Calculated properties

amorphous InGaZnO4 capped with amorphous SiO2 (model no. 2), added Cu atom (bonded to 2 O at 1.82 to 1.87 Å and 1 H at 2.04 Å; 4.7 Å into the amorphous InGaZnO4 from the interface) at Cu on Ga's site with added H (charge -1; 3.7 Å into the amorphous InGaZnO4 from the interface) in a stack by r²SCAN ΔSCF on HSE06 geometries (remark: atoms' shifts narrowly missed their lab check; one small model of the interface; includes a wider rearrangement of the stack; a lower structure may be missing) -> Cu 2p BE shift with respect to CuCl vapour (energy zero: a-InGaZnO4 valence band maximum for the solid, vacuum level for the vapour) -9.28 eV